Calculations on Cs2MnSn3O8 (R3m) with HSE06 hybrid DFT yield a magnetic moment of 0.00 Bohr magnetons per atom.
Calculations on LaPtSb (F-43m) with r2SCAN meta-GGA yield a magnetic moment of 0.00 Bohr magnetons per atom.
Calculations on Cr8O21 (P-1) with r2SCAN meta-GGA yield a magnetic moment of 0.00 Bohr magnetons per atom.
With r2SCAN meta-GGA, we obtain for Ba6N3H2Br (C2/m) a magnetic moment of 0.00 Bohr magnetons per atom.
With r2SCAN meta-GGA, we obtain for Ba2CaTeO6 (Fm-3m) a magnetic moment of 0.00 Bohr magnetons per atom.
With r2SCAN meta-GGA, we obtain for PbLa2O2 (I4/mmm) a magnetic moment of 0.00 Bohr magnetons per atom.
With r2SCAN meta-GGA, we obtain for SmHO (F-43m) (remark: 4f moments left out) a magnetic moment of 0.00 Bohr magnetons per atom.
With r2SCAN meta-GGA, we obtain for beta-Y2Si2O7 (C2/m) a magnetic moment of 0.00 Bohr magnetons per atom.
Calculations on Ca2Mn2Ni15 (R-3m) with r2SCAN meta-GGA yield a magnetic moment of 0.86 Bohr magnetons per atom.
With r2SCAN+rVV10, we obtain for MgAgBi (F-43m) a magnetic moment of 0.00 Bohr magnetons per atom.
Calculations on Al5C3N (P63/mmc) with r2SCAN meta-GGA yield a magnetic moment of 0.00 Bohr magnetons per atom.
With DFT (PBEsol), we obtain for Ca4AuGa3 (Pmm2) a magnetic moment of 0.00 Bohr magnetons per atom.
With r2SCAN meta-GGA, we obtain for CsSi2O4(OH) (C2/m) a magnetic moment of 0.00 Bohr magnetons per atom.
Calculations on Ag2MgGeS4 (Pmn21) with r2SCAN+rVV10 yield a magnetic moment of 0.00 Bohr magnetons per atom.
Calculations on stannite Cu2CdSnSe4 (I-42m) with r2SCAN meta-GGA yield a magnetic moment of 0.00 Bohr magnetons per atom.
Calculations on ZrVO4 (P2/c) with HSE06 hybrid DFT yield a magnetic moment of 0.00 Bohr magnetons per atom.